DFT results

Compound & Symmetry & Case & Method & Remark & Result \\
\hline
Fe$_{6}$MoTi$_{5}$ & Immm, #71 & - & PBEsol & - & lattice constant a 4.133 Å; lattice constant b 5.839 Å; lattice constant c 12.39 Å; density 7.446 g/cm³; mean distance to the nearest neighbour 2.525 Å; shortest distance from Fe to its first shell of neighbours 2.523 Å \\
C$_{10}$H$_{8}$BrN$_{3}$O$_{2}$ & P2$_{1}$/m, #11 & +2% biaxial strain in the (001) plane & r2SCAN+D3(BJ) & doubtful: the k-points may have missed a band edge, or a crossing of bands & hole mass (harmonic mean over directions) 5.239 m_e \\
MgN$_{2}$Ti & R-3m, #166 & - & SevenNet-0 (machine-learned potential) & - & shear modulus (Hill average) 105.5 GPa; Young's modulus (Hill average) 264.3 GPa; elastic constant C11 347.4 GPa; elastic constant C12 101.5 GPa; elastic constant C13 92.47 GPa; elastic constant C33 337.2 GPa \\
Cr$_{5}$Ir & P4/mmm, #123 & +3% biaxial strain in the (001) plane & OFR2 & doubtful & density of states within about 0.2 eV of the Fermi level 0.703 states/eV per atom; spin polarisation near the Fermi level 55.47 %; largest spin moment on one atom 1.701 μB \\
LaYAl2 & Fm-3m & - & PBEsol & doubtful & mean Fermi velocity 5.252 10⁵ m/s \\
Cu$_{4}$Se$_{5}$Si$_{2}$Te & Cm, #8 & - & HSE06 & doubtful & hole mass (harmonic mean over directions) 0.290 m_e \\
Hg$_{3}$Mg$_{2}$Te$_{5}$ & I-4m2, #119 & +0.8% biaxial strain in the (001) plane & PBEsol & doubtful: the gap is so narrow that the bands may be inverted & hole mass (harmonic mean over directions) 0.092 m_e \\
Pb$_{3}$Se$_{2}$Sn$_{2}$Te$_{3}$ & R-3m, #166 & - & PET-OMat-S (machine-learned potential) & - & elastic constant C44 35.17 GPa; Poisson's ratio (Hill average) 0.289; longitudinal speed of sound in a polycrystal 3.122 km/s; transverse speed of sound in a polycrystal 1.702 km/s; elastic Debye temperature 177.6 K \\